Crystal, Space group, Theory, First-neighbor distance r(Pu–Cl) [Å], First-neighbor distance r(Pu–I) [Å]
orthorhombic PuI2Cl, Immm, r²SCAN+rVV10, 2.73, 3.09